crystal & space group & system & functional & result \\
\hline
MoTe2 & - & sheet & HISS & theoretical widest gap near the Fermi level 1.588 eV; theoretical gap between filled and empty levels 1.588 eV \\
NiSiP₂ (112̄0) & P3m1, trigonal & 3.4 Å thick film & r2SCAN+rVV10 & work function 5.20 eV \\
Zn₂NBr (100) & Pna2₁, orthorhombic & 6.2 Å thick film & SOGGA & ionization potential 5.59 eV \\
Co5Ni & P-62m & - & GGA-PBEsol & volume 10.4 Å³ per atom \\